Task: estimate the r²SCAN result for YCu7O12 in Im-3.
Answer: E_form -1.04 eV atom⁻¹

Q: What does PET-OMat-S (machine-learned potential) give for MgY₂Ag in P4/mmm, tetragonal?
A: The incompressibility is 49 GPa.

Q: What does HSEsol give for WNb₅Al₂ in P4̄m2, tetragonal (fixed WMo₅Al₂ cell)?
A: The theoretical VBM–CBM gap is 0.00 eV.

Task: estimate the MS2 result for RhMn in Pm-3m (remark: not the ground state).
Answer: net magnetic moment μ 0.00 Bohr magnetons per atom

Task: estimate the PET-OMat-S (machine-learned potential) result for Nb₃Pb₂ in P4/mbm, tetragonal.
Answer: E_form 0.51 eV atom⁻¹

Task: estimate the GLLB-SC result for Mg₂Sn₂P₃As in C2, monoclinic.
Answer: directional harmonic mean hole mass ⟨1/m_h*⟩⁻¹ 0.343 m0

Q: What does r²SCAN give for SnO2 in Pbca (remark: doubtful)?
A: The directional harmonic mean hole mass ⟨1/m_h*⟩⁻¹ is 2.812 m0.

Task: estimate the HSE result for Mg₃Rh₄Ga in P4/mmm, tetragonal.
Answer: C44 83.43 GPa, polycrystalline Poisson's ratio ν (Hill average) 0.270, longitudinal wave speed c_L in a polycrystal 5.559 km/s, S-wave velocity of the polycrystalline material 3.121 km/s and Debye characteristic temperature from elastic data 425.8 K

Task: estimate the SevenNet-0 (machine-learned potential) result for NbCo3Si2 in P4/mmm.
Answer: E_form -0.45 eV atom⁻¹

Q: What does r²SCAN give for Li5Ir6Al in Immm?
A: The V/N is 12.1 Å^3/atom.

Q: What does LDA give for BaZrN2 in R-3m (+0.8% biaxial strain in the (10-10) plane) (remark: doubtful: the average over energy may be far from the value at the Fermi level itself, and can even change the other way)?
A: The average DOS within approximately ±0.2 eV of the Fermi level is 0.174 states/eV per atom.

Task: estimate the HSE06+D3 result for LiO2Br in P42/ncm (+2.4% biaxial strain in the (001) plane).
Answer: theoretical smallest direct gap 3.319 eV

Task: estimate the HSE result for Fe₅Co₂Ni in R3m, rhombohedral ((0001) plane strained biaxially by +1.2%).
Answer: net magnetic moment μ 2.47 Bohr magnetons per atom

Q: What does PET-OMat-S (machine-learned potential) give for Hg₃ZnSTe₃ in R3m, rhombohedral?
A: The C44 is 12.62 GPa, the polycrystalline Poisson's ratio ν (Hill average) is 0.327, the longitudinal wave speed c_L in a polycrystal is 2.885 km/s, the S-wave velocity of the polycrystalline material is 1.463 km/s and the Debye characteristic temperature from elastic data is 152.9 K.

Q: What does GW (G0W0@HSE06) give for Mg2AgAlTe4 in I-42m (-1.5% biaxial strain in the (100) plane)?
A: The theoretical VBM–CBM gap is 3.19 eV.

Q: What does HSE give for BaS in Pm3̄m, cubic (under 6 GPa pressure)?
A: The theoretical smallest direct gap is 2.302 eV.
As measured, BaS (phase not stated) at ambient pressure has a smallest direct gap of 3.94 eV (2 K, at X).